Ge5SSe2Te2 (space group R3m) by HSE06 -> mean atomic volume 24.4 A^3/atom
NbCo<sub>3</sub>Al<sub>2</sub> (space group P4/mmm), at 5 GPa by HSE06 -> DOS near E<sub>F</sub> (about ±0.2 eV) 0.306 states/eV per atom
CuPt (space group Pmma) by rev-vdW-DF2 -> calculated band gap E<sub>g</sub> 0.00 eV
TiRuFeGe (space group F-43m) by TASK (remark: doubtful) -> electron effective mass m* 1.14 m0